Simulation summary

We ran LDA on Cd3S2Se (P63mc) (remark: doubtful: it includes the strain energy of another functional's geometry) and found that its formation energy is -0.61 eV atom⁻¹.
We ran LAK on Sc2TiC2 (#12) (remark: doubtful: it includes the strain energy of another functional's geometry) and found that its formation energy is -0.60 eV atom⁻¹.
When ZrSi3CGe3 (#156) is calculated with SCAN+rVV10, the formation energy is -0.03 eV atom⁻¹.
When BeAg2VSe4 (#82) is calculated with MACE-MPA-0 (machine-learned potential), the formation energy is -0.41 eV atom⁻¹.